Calculated properties

* CuPtNi$_2$ (#119): r2SCAN spectral reflectance R(λ) at 450 nm 62 %, spectral reflectance R(λ) at 550 nm 67 %, spectral reflectance R(λ) at 633 nm 69 %, spectral reflectance R(λ) at 650 nm 69 %